First-principles data

DFT-PBEsol gives perovskite BaZrO<sub>3</sub> with 1 Ba replaced by Ca in a supercell of 8 formula units (stress-free, space group Pm, pseudocubic axes a ≤ b ≤ c) (remark: not checked against measurements; the cell is polar, so this may be a frozen ferroelectric's response; includes local shifts around the defects) an ionic polarisation using formal charges of 9.8 μC cm⁻². DFT-PBEsol gives rutile TiO2 with 4 Hf for Ti in 8 formula units (one quasi-random cell, stress-free, space group Cm, the ideal rutile cell's axes a ≤ b) (remark: not checked against measurements; the cell is polar, so this may be a frozen ferroelectric's response; undoped rutile TiO2 comes out much too soft; includes local shifts around the defects) an ionic polarisation using formal charges of 9.5 μC cm⁻². DFT-PBEsol gives rutile TiO2 with 1 Zr for Ti in 8 formula units ((110) film clamped to the lattice of SnO2, space group P1, the ideal rutile cell's axes a ≤ b) (remark: not checked against measurements; functionals give different space groups; for one orientation of the dopants; the cell is polar, so this may be a frozen ferroelectric's response; undoped rutile TiO2 comes out much too soft; includes local shifts around the defects) an ionic polarisation using formal charges of 23.7 μC cm⁻². DFT-PBEsol predicts that perovskite BaTiO<sub>3</sub> with 1 Ba replaced by Ca in a supercell of 8 formula units (stress-free, space group Cm, pseudocubic axes a ≤ b ≤ c) (remark: not checked against measurements; functionals give different space groups; the cell is polar, so this may be a frozen ferroelectric's response; includes local shifts around the defects) has an ionic polarisation using formal charges of 25.1 μC cm⁻².